Within HISS, O vacancy with 2 added H atoms near the amorphous Al2O3/amorphous InGaZn4O7 interface (1.9 Å deep in a-Al2O3, measured from interface 1) (remark: one site in one model; shallow levels aren't counted; the passivant doesn't stay bonded at the defect; its depth differs with its charge) is found to have a stable charge state q at EF = EV (amorphous InGaZn4O7) of 4 e and a q(EF = E_CBM), a-InGaZn4O7 of 2 e.
Within TASK, an O vacancy with 2 La in place of 2 Hf beside it near the interface of amorphous HfO2 on amorphous InGaZn4O7 (0.2 Å into the amorphous HfO2 from interface 1) (remark: one site in one model; shallow levels aren't counted) is found to have a stable charge state q at EF = EV (amorphous InGaZn4O7) of 2 e and a q(EF = E_CBM), a-InGaZn4O7 of 0.00 e.